At the MACE-MPA-0 (machine-learned potential) level, Co$_{2}$PtPdCuSi (space group Pmm2, orthorhombic) (superlattice, 1/1 stacking) shows a mean atomic volume of 14.6 Å^3/atom. At the rSCAN level, ordered InP$_{0.5}$As$_{0.25}$Sb$_{0.25}$ (space group I$\bar{4}$, tetragonal) shows a conduction-band effective mass of 0.03 mₑ. At the PET-MAD-S 1.6 (machine-learned potential) level, Ba$_{2}$AgIrS$_{4}$ (space group C2/m, monoclinic) (superlattice, 1/1 stacking) shows a G$_{H}$ of 12.43 GPa, a VRH Young's modulus of 34.18 GPa, an ω$_{max}$(Γ) of the simulation cell of 363.3 cm^-1, a Poisson's ratio (Voigt–Reuss–Hill average) of 0.375, a polycrystalline longitudinal sound velocity of 3.309 km/s and a shear sound speed (polycrystalline) of 1.482 km/s. According to DFT-LDA, CoPd$_{2}$InSb (space group P$\bar{6}$m2, hexagonal) (remark: doubtful) has a total magnetic moment per atom of 0.02 Bohr magnetons per atom. According to SevenNet-l3i5 (machine-learned potential), Ag$_{5}$Pd$_{5}$Sn$_{2}$ (space group Pmmm, orthorhombic) (superlattice, 1/1 stacking) has an incompressibility of 114 GPa. At the PET-OMAD-S (machine-learned potential) level, ordered Nb$_{3}$Te$_{0.5}$S$_{0.5}$ (space group Pm$\bar{3}$, cubic) (superlattice, 1/1 stacking) shows an incompressibility of 167 GPa. At the GGA-PBEsol level, Ti$_{10}$VCr (space group P$\bar{6}$2m, hexagonal) (superlattice, 1/1 stacking) shows a mean atomic volume of 16.0 Å^3/atom. According to r²SCAN, TaTiSi (space group P4/mbm) (1 + 1 superlattice) has a crystal density of 9.074 g/cm3, a nearest-neighbor distance averaged over all atoms of 2.571 Å, a unit cell dimension a of 6.131 Å, a lattice parameter c of 5.003 Å, a mean interatomic distance between tantalum and its 15 nearest neighbouring atoms of 2.994 Å and a mean interatomic distance between titanium and its 15 nearest neighbouring atoms of 2.993 Å. At the GGA-PBEsol level, Ta$_{4}$AuGa (space group I422, tetragonal) shows a formation energy of -0.09 eV per atom. At the BEEF-vdW level, tetragonal BaO2 (space group I4/mmm) shows a hole eff. mass (directional harmonic avg.) of 3.096 mₑ. At the MACE-MPA-0 (machine-learned potential) level, Hf$_{2}$Zr$_{2}$MnFe$_{3}$ (space group P4/mmm, tetragonal) (superlattice, 4/4 stacking) shows a G$_{H}$ of 71.15 GPa, a VRH Young's modulus of 182.4 GPa, a c$_{11}$ of 266.9 GPa, a c$_{12}$ of 77.64 GPa, a c$_{13}$ of 75.52 GPa and a c$_{33}$ of 262.4 GPa. At the PET-OMat-S (machine-learned potential) level, the Fe-Ru-Ni-Au compound FeRuNi2Au4 (space group #99) (1 + 1 superlattice) shows a mean atomic volume of 14.9 Å^3/atom. At the RPA@r2SCAN level, Mo$_{4}$AlRuN$_{2}$ (space group P$\bar{6}$m2, hexagonal) (superlattice, 1/1 stacking) shows a formation energy of -0.18 eV per atom. According to GGA-PBEsol, ordered K$_{0.5}$Na$_{0.5}$CuTe (space group P$\bar{3}$m1, trigonal) has a conduction-band effective mass of 0.10 mₑ. At the r²SCAN level, Mg$_{2}$TiGeO$_{6}$ (space group Amm2, orthorhombic) (superlattice, 2/2 stacking) shows a mean atomic volume of 9.4 Å^3/atom. According to SOGGA, Al2Te3 (space group I41md) has a conduction-band effective mass of 0.35 mₑ.